Calculated properties

Within r2SCAN, HfWRu (space group F-43m) is found to have a volume per atom of 19.4 Å3/atom.

Within r2SCAN, Mn3Au (space group P63/mmc) is found to have a crystal density of 9.62 g/cm³, a formation energy with respect to competing phases of 73 meV atom⁻¹, a cohesive energy E_c of 3.46 eV atom⁻¹ and a total DOS at the Fermi energy of 0.48 per eV per atom.

RuWO4N (space group C2/c) was studied in r²SCAN+rVV10, where its ΔH_f equals -1.54 eV atom⁻¹.

Sr2NiN2 (space group I4/mmm) was studied in r2SCAN, where its incompressibility equals 77 GPa.